Simulation summary

TlAc4Te3 (thallium actinium telluride) (space group No. 139) / r²SCAN+rVV10 / bulk modulus: 52 GPa
Zr3SbN (space group No. 63), (150) face / r2SCAN / surface energy: 1.45 J/m²
Nb-Os compound Nb8Os (space group No. 139) / r2SCAN / formation energy: -0.14 eV per atom
lithium cyanide (space group No. 62), (011) face / r2SCAN / ionization potential: 7.56 eV
V3B2 (vanadium boride) (space group No. 127), (201) face / r2SCAN / surface energy: 3.49 J/m²
Mg2Al2S5 (magnesium aluminum sulfide) (space group No. 164) / r²SCAN+rVV10 / density: 2.44 g/cm³ / energy above competing phases: 29 meV/atom / cohesive energy: 4.39 eV/atom
Th-Ga compound ThGa2 (space group No. 191) / r2SCAN / shear modulus: 68 GPa / Young's modulus: 166 GPa
CuNbTe2 (space group P21/m), (10-1) surface / r2SCAN / adsorption energy of H by r2SCAN: 0.00 eV / adsorption energy of NH2 by r2SCAN: 0.25 eV / adsorption energy of H less that of NH2 by r2SCAN: -0.25 eV
Chevrel-phase lanthanum molybdenum sulfide / r2SCAN / shear modulus: 46 GPa / Young's modulus: 117 GPa
ferroelectric lithium niobate (space group No. 161) / r2SCAN / density: 4.64 g/cm³ / energy above competing phases: -27 meV/atom / cohesive energy: 6.09 eV/atom [experiment: density = 4.64 g/cm³ (298 K)]
KCuO (potassium copper oxide) (space group No. 139) / r²SCAN+rVV10 / shear modulus: 16 GPa / Young's modulus: 42 GPa
Sm3Ga5O12 (space group Ia-3d) / HSE06 (remark: 4f moments left out) / net magnetic moment: 0.00 μB per atom
Hg7In32MoSe24 (mercury indium molybdenum selenide) (space group No. 1) / r²SCAN+rVV10 / density: 6.63 g/cm³ / energy above competing phases: 115 meV/atom / cohesive energy: 2.89 eV/atom / states at Fermi level: 0.09 per eV per atom
Y3FeGe3 (yttrium iron germanide) (space group No. 12) / r2SCAN / density: 6.07 g/cm³ / energy above competing phases: 38 meV/atom / cohesive energy: 4.89 eV/atom / states at Fermi level: 0.42 per eV per atom
double perovskite calcium orthotellurate / DD-r²SCANH with spin-orbit coupling / excess of the least direct gap over the band gap by DD-r2SCANH: 0.30 eV
Sc8Sb4Te3 (space group No. 12), (20-1) face / r2SCAN / surface energy: 0.51 J/m²
Bi2SeS2 (space group No. 62), (100) face / r2SCAN / surface energy: 0.12 J/m²
Bi5Fe2O12 (bismuth iron oxide) (space group No. 12) / r²SCAN+U / density: 8.65 g/cm³ / energy above competing phases: 57 meV/atom / states at Fermi level: 0.27 per eV per atom
Cu2ZnGeSe2S2 (space group No. 31) / a calculation of effective masses (r²SCAN on HSE06+D3's structure, without spin-orbit coupling) / holes' distance to the next band at their edge: 0.23 eV
Sc4SbS3 (space group No. 166) / r²SCAN+rVV10 / shear modulus: 58 GPa / Young's modulus: 146 GPa
Na2MnO3 (space group C2/m) / r²SCAN+rVV10 / elongation of the equilibrium shape: 1.08 / flatness of the equilibrium shape: 1.01 / share of the equilibrium shape on its main form of face: 64 % / mean surface energy of the equilibrium shape: 0.895 J/m² / formation energy of a 5 nm particle: -1.958 eV per atom / sphericity of the equilibrium shape: 0.82
YZnAsO (space group No. 129) / the study of doping limits (r²SCAN, against HSE06's band edges) / n-type doping limit below the conduction-band bottom: 0.88 eV / p-type doping limit above the valence-band top: -0.56 eV / lower doping limit: -0.56 eV
BaCa3Ti4O12 (space group P4/mmm) / r2SCAN / formation energy: -3.38 eV per atom
Tl2GeSe3 (space group P-1) / DD-r²SCANH with spin-orbit coupling / excess of the least direct gap over the band gap by DD-r2SCANH: 0.16 eV